When Re at the Mo(110)/TiN(001) coincidence interface (areal solute density 1/0.84 nm⁻², commensurate 12:10 surface cells, θ = 26.2°, ε(TiN) = -1.9%, -4.1%) is calculated with r2SCAN (remark: not checked against measurements; an idealized interface, with no sites tried inside the TiN), the solute segregation energy to the lowest-energy site from a substitutional site in bulk Mo (negative if bound) is -0.25 eV.
When Re at the Mo/TaN coincidence phase boundary, (110) plane of Mo against the N-terminated (0001) plane of WC-type TaN (substitutional on Mo (3.1 Å from the interface plane, one solute per 1.05 nm²), 15:14 commensurate cells, misorientation 0.4°, TaN strains 1.4% and -0.7%) is calculated with r2SCAN (remark: not checked against measurements; an idealized interface, with no sites tried inside the TaN), the segregation energy ΔE_seg from a bulk Mo substitutional site (negative if bound) is -0.19 eV.
When the F atom at the Mo/Ta coincidence interface with Mo(110) ∥ bcc Ta(110) (0.63 nm² of interface per solute atom, supercell with 9:8 surface cells, rotation angle 19.5°, in-plane strains in Ta of 1.1% and 1.1%) is calculated with PBEsol (remark: not checked against measurements; an idealized interface, with no sites tried inside the Ta; an atom of the conductor has entered the other material; a lower, rearranged form isn't counted), the solute segregation energy to the lowest-energy site from a substitutional site in bulk Mo (negative if bound) is -2.03 eV.
We ran RPBE on S at the Σ5 (001) twist grain boundary in bcc Mo (one solute atom per 0.99 nm²) (remark: the same calculation in r2SCAN missed its lab check) and found that its solute segregation energy to the lowest-energy site from a substitutional site in bulk Mo (negative if bound) is -2.39 eV.